Calculated properties

Calculations on an O vacancy (charge +1; the missing O was bonded to 1 Ga and 2 Zn; nearest metals Ga at 1.8 Å, Zn at 2.1 Å, Zn at 2.2 Å, Ga at 2.9 Å and Ga at 3.3 Å) in a-GaZnO (Ga:Zn = 1:1) with DFT-HSE06 (remark: not checked against measurements; a learned potential made the glass) yield an energy above the average of the two neighbouring charge states (positive values indicate a form that is never stable) of 1.04 eV. With DFT-HSE06, we obtain for an O vacancy holding one H (charge 0; as H on metal; the missing O was bonded to 3 Ga; nearest metals Ga at 1.9 Å, Ga at 1.9 Å, Ga at 2.5 Å, Ga at 3.3 Å and Ga at 3.5 Å) in a-InGaO (In:Ga = 1:5) (remark: not checked against measurements; a learned potential made the glass) an energy above the average of the two neighbouring charge states (positive values indicate a form that is never stable) of 1.45 eV.